SiBiS (C2/m, monoclinic)
functional: rev-vdW-DF2
density of states within about 0.2 eV of the Fermi level: 0.135 states/eV per atom

AlHf$_7$N$_2$ (Fm$\bar{3}$m, cubic)
functional: revTPSS
remark: doubtful: it includes the strain energy of another functional's geometry
formation energy: -0.8 eV/atom

CuRbF$_6$ (R$\bar{3}$m, rhombohedral)
functional: HSE06
density: 3.387 g/cm³
mean distance to the nearest neighbour: 1.923 Å
lattice constant a: 7.730 Å
lattice constant c: 7.476 Å
mean distance from the Cu site to its 6 nearest neighbours: 1.763 Å

RhFe$_3$Hf$_4$ (P4/mmm, tetragonal)
functional: vdW-DF-cx
magnetic moment: 0.1 μB/atom

La$_4$Ba$_4$Sb$_3$As (Amm2, orthorhombic)
functional: MACE-MPA-0 (machine-learned potential)
formation energy: -0.9 eV/atom

VMnInBr$_6$ (P312, trigonal)
functional: mBEEF
volume: 30 Å³/atom

Pd$_4$Si (P4/nmm, tetragonal)
functional: MACE-MPA-0 (machine-learned potential)
shear modulus (Hill average): 55.62 GPa
Young's modulus (Hill average): 148.9 GPa
elastic constant C11: 212.7 GPa
elastic constant C12: 130.6 GPa
elastic constant C13: 115.3 GPa
elastic constant C33: 236.8 GPa
measured: Pd4Si (amorphous): shear modulus = 35.5 GPa (293 K), Young's modulus = 88 GPa

SnHg$_2$Cu$_4$GeTe$_8$ (Amm2, orthorhombic)
functional: GGA-PBEsol
formation energy: -0.1 eV/atom